Computed values

| Crystal | Symmetry | Method | Result |
|---|---|---|---|
| V8Cr2Co | C2/m | r2SCAN meta-GGA | E_f -0.04 eV/atom |
| Na2Cu2Se3 | C2/m | r2SCAN meta-GGA | bare intraband plasma frequency ħω_p 2.02 eV; minimum unscreened plasma energy over polarizations 1.26 eV; lowest plasmon energy 15.88 eV; percentage of solar radiation absorbed by an opaque slab 72 %; luminous transmittance T_lum for a 10 nm thin film 77 %; spectral extent of optical hyperbolicity 0.19 eV |
| Zr6IrAu | I4/mmm | r2SCAN meta-GGA | unscreened plasma frequency 3.38 eV; square root of the mean-square Fermi velocity 3.65 ×10⁵ m/s; ρλ 17.0 ×10⁻¹⁶ Ω m²; ħω_p,min 2.99 eV; maximum Drude plasma frequency 3.55 eV; ρ × λ (best axis) 15.3 ×10⁻¹⁶ Ω m² |
| CrMnRhGe | F-43m | r2SCAN meta-GGA | Cr local moment -2.72 μB; Mn local moment 3.80 μB; Rh local moment 0.40 μB; Ge local moment 0.11 μB |
| PdPtBi2 | P-3m1 | r2SCAN meta-GGA | volume-normalized absorption cross section of a small nanosphere in water (400–700 nm) 18 μm²/μm³; volume-normalized absorption cross section of a small nanosphere in water (700–1350 nm) 3.3 μm²/μm³ |
| Fe5W(PO4)6 | P1 | r²SCAN+U | K/μ 3.14; vl 7.20 km/s; transverse sound velocity 3.40 km/s; average speed of sound 3.83 km/s; T_Debye 493 K; minimum lattice thermal conductivity 1.5 W/mK |
| K2CoBr2Cl4 | C2/m | r²SCAN+U+rVV10 | interband imaginary permittivity ε″ at 0.5 eV 2.4; interband imaginary permittivity ε″ at 0.75 eV 8.2; interband imaginary permittivity ε″ at 1 eV 11; interband imaginary permittivity ε″ at 1.25 eV 6.3; interband imaginary permittivity ε″ at 1.5 eV 2.1; interband imaginary permittivity ε″ at 2 eV 0.90 |
| CuCo2(AsO4)2 | P-1 | r²SCAN+U | maximum spin moment within an atomic sphere 2.57 μB |
| MnGe3Cl8 | P1 | HSE06 hybrid DFT | magnitude of the largest Mn magnetic moment within atomic spheres 4.46 μB |
| ScRh4Zn3 | R-3m | r2SCAN meta-GGA | bulk resistivity times mean free path along the axis where the product is largest 11.2 ×10⁻¹⁶ Ω m² |
| VFe2Pd6 | C2/m | r2SCAN meta-GGA | volume per atom 14.3 A^3/atom |
| KGeAsTe3 | P2_1/m | r²SCAN+rVV10 | 4s orbital population per As atom (occupied states) 2.0; normalized first moment of the occupied As 4s projected density of states about the VBM -10.51 eV; 4p orbital population per As atom (occupied states) 2.9; normalized first moment of the occupied As 4p projected density of states about the VBM -4.37 eV; 5s orbital population per Te atom (occupied states) 1.8; normalized first moment of the occupied Te 5s projected density of states about the VBM -10.96 eV |